First-principles data

GGA-PBE predicts that HfZrTaO₆ (P3̄m1, no. 164) (P3̄m1 ordering, 33% unlike pairs) has a volume per atom of 10.8 Å³/atom.

PET-MAD-S 1.6 (machine-learned potential) gives ordered Hg₀.₅Zn₀.₅Se (P6₃mc, no. 186) a polycrystalline shear modulus in the Voigt-Reuss-Hill approximation of 19.29 GPa, an E_Hill of 51.51 GPa, a second-order elastic constant C11 of 74.60 GPa, a second-order elastic constant C12 of 39.95 GPa, a second-order elastic constant C13 of 34.52 GPa and a second-order elastic constant C33 of 104.7 GPa.

GGA-PBEsol predicts that MgPbO₂ (P4/nmm, no. 129) (-1.6% strain applied along the [001] axis) has a mean transverse strain ε_trans of 0.071 %.

revTPSS gives YScAl₂O₆ (P3̄m1, no. 164) (same cell size and shape as YLuAl₂O₆) a calculated VBM–CBM gap of 3.55 eV.

GGA-PBEsol predicts that Mo₄Al₂CO (P3̄m1, no. 164) has a heat of formation of -0.31 eV per atom.

GGA-PBE gives ordered PbGe₀.₅Sn₀.₅ (P3m1, no. 156) a density of states within about 0.2 eV of the Fermi energy of 0.236 states/eV per atom.

rVV10 predicts that BiSbAs₂O₈ (Pm, no. 6) (+2% strain applied along the [001] axis) has a calculated VBM–CBM gap of 3.06 eV.

GGA-PBEsol predicts that ordered PdGe₀.₅Si₀.₅ (P4mm, no. 99) (remark: doubtful) has a density of states within about 0.2 eV of the Fermi energy of 0.242 states/eV per atom.

HSE06 hybrid DFT predicts that a two-dimensional crystal of GeBi₂Te₄ has a calculated minimum direct band gap of 0.900 eV.

GGA-PBE gives IrPt₂NiSi₂ (R3̄m, no. 166) (remark: doubtful: it includes the strain energy of another functional's geometry) a heat of formation of -0.11 eV per atom.

DFT-LDA gives SnTiMoTe6 (Cm) a heat of formation of -0.30 eV per atom.

GW (G0W0@PBE) predicts that ordered Sn₀.₅Si₀.₅O₂ (Cmmm, no. 65) has a calculated minimum direct band gap of 3.764 eV.